DFT results

Tl3AsSe2S [Cm, #8], (001) plane strained biaxially by +2.25%
functional: GGA-PBEsol
strain energy per atom: 2.021 meV atom⁻¹
average in-plane stress (tensile positive): 0.497 GPa

TiMo3S8 [P-6m2, #187], (0001) plane strained biaxially by -1%
functional: PBE+D3(BJ)
strain energy per atom: 3.168 meV atom⁻¹
average in-plane stress (tensile positive): -2.728 GPa

fcc iridium [Fm-3m, #225], (111) plane strained biaxially by +1.5%, remaining dimensions unchanged
functional: MEAM (force field)
strain energy per atom: 17.25 meV atom⁻¹
average in-plane stress (tensile positive): 12.44 GPa

TaWN2 [Imm2, #44], (001) plane strained biaxially by +0.5%
functional: PET-MAD-S 1.6 (machine-learned potential)
strain energy per atom: 0.937 meV atom⁻¹
average in-plane stress (tensile positive): 2.869 GPa

RuNi [R-3m, #166], (0001) plane strained biaxially by -1.6%
functional: PET-OMat-S (machine-learned potential)
strain energy per atom: 11.02 meV atom⁻¹
average in-plane stress (tensile positive): -9.190 GPa

Ta4Co7Cu [C2/m, #12], (100) plane strained biaxially by -1%
functional: EAM (force field)
strain energy per atom: 2.541 meV atom⁻¹
average in-plane stress (tensile positive): -3.207 GPa

Na4LiF5 [R-3m, #166], ε_[0001] = +1%, uniaxial
functional: SevenNet-l3i5 (machine-learned potential)
strain energy per atom: 0.271 meV atom⁻¹
σ (uniaxial, tension positive): 0.731 GPa

TiCo2Al [P4/mmm, #123], (110) plane strained biaxially by +3%
functional: EAM (force field)
strain energy per atom: -2.506 meV atom⁻¹
average in-plane stress (tensile positive): -0.128 GPa

TiNbSi4 [F222, #22], ε_[001] = -0.75%, uniaxial
functional: SevenNet-l3i5 (machine-learned potential)
strain energy per atom: 0.802 meV atom⁻¹
σ (uniaxial, tension positive): -2.372 GPa

MgCo3O4 [P2/m], -3.6% uniaxial strain along [010], other dimensions held
functional: rigid-ion Morse (force field)
remark: doubtful
strain energy per atom: 12.40 meV atom⁻¹
σ (uniaxial, tension positive): -12.08 GPa

MnCo3 [P4/mmm, #123], (001) plane strained biaxially by +1%
functional: MACE-MPA-0 (machine-learned potential)
strain energy per atom: 0.997 meV atom⁻¹
average in-plane stress (tensile positive): 1.431 GPa

SnSi2O6 [C2, #5], ε_[100] = +1%, uniaxial
functional: LDA
strain energy per atom: 0.170 meV atom⁻¹
σ (uniaxial, tension positive): 0.338 GPa

ScAlO3 [Cm], -0.8% uniaxial strain along [100]
functional: r²SCAN
strain energy per atom: 0.331 meV atom⁻¹
σ (uniaxial, tension positive): -1.218 GPa

TaNb3P4 [C2, #5], ε_[100] = +1.5%, uniaxial
functional: GGA-PBEsol
strain energy per atom: 4.209 meV atom⁻¹
σ (uniaxial, tension positive): 5.924 GPa

CdZnSeTe [R3m], +1.2% biaxial strain in the (10-10) plane
functional: LDA
strain energy per atom: 2.035 meV atom⁻¹
average in-plane stress (tensile positive): 1.013 GPa

GaAlAsSb [R3m, #160], (10-10) plane strained biaxially by +2%, remaining dimensions unchanged
functional: GGA-PBEsol
strain energy per atom: 8.830 meV atom⁻¹
average in-plane stress (tensile positive): 2.725 GPa

TaSi5C6 [P3m1, #156], (11-20) plane strained biaxially by -2.4%
functional: PET-OMat-S (machine-learned potential)
strain energy per atom: 20.19 meV atom⁻¹
average in-plane stress (tensile positive): -12.43 GPa

PbZrO3 (lead zirconate) [Cmcm, #63], +2.4% [100] uniaxial strain, lateral dimensions fixed
functional: PET-OMat-S (machine-learned potential)
strain energy per atom: 6.247 meV atom⁻¹
σ (uniaxial, tension positive): 5.572 GPa

Li3ZnSn [R3m, #160], ε_[0001] = +3.6%, uniaxial
functional: PET-MAD-S 1.6 (machine-learned potential)
strain energy per atom: 5.381 meV atom⁻¹
σ (uniaxial, tension positive): 2.700 GPa

alpha-Sn [Fd-3m], -0.8% uniaxial strain along [001]
functional: PET-OMAD-S (machine-learned potential)
strain energy per atom: 0.250 meV atom⁻¹
σ (uniaxial, tension positive): -0.280 GPa

HfGe2SiO8 [Pm], -0.8% biaxial strain in the (001) plane
functional: LDA
remark: doubtful: it includes the strain energy of another functional's geometry
strain energy per atom: 0.475 meV atom⁻¹

Na4AgAlSn2 [C2/m, #12], +2% [001] uniaxial strain, lateral dimensions fixed
functional: PET-OMAD-S (machine-learned potential)
strain energy per atom: 1.426 meV atom⁻¹
σ (uniaxial, tension positive): 0.836 GPa

KHAs2O6 [P2_1/c, #14], (100) plane strained biaxially by +3.6%, remaining dimensions unchanged
functional: PET-OMat-S (machine-learned potential)
strain energy per atom: 8.670 meV atom⁻¹
average in-plane stress (tensile positive): 1.857 GPa

MoAl12 [Im-3, #204], ε_[111] = -2%, uniaxial
functional: SevenNet-0 (machine-learned potential)
strain energy per atom: 1.145 meV atom⁻¹
σ (uniaxial, tension positive): -1.067 GPa